Simulation summary

compound & system & theory & remark & contribution of the assigned motion to the band [%] \\
\hline
a-InGaZnO4 (6.9 OH/nm²) & band of the bend of OH bonded to Al (one mode per cell) at the reacting site after the step O-AlMe(OiPr)* + H2O → O-Al(OH)(OiPr)* + CH4 (earlier: AlMe2(OiPr) monomer binds at O-H and loses Me as CH4), in-plane cell area of 1.2 nm² & r2SCAN+rVV10 & one small patch, and a learned potential made the glass; the product may have lower forms & 72 \\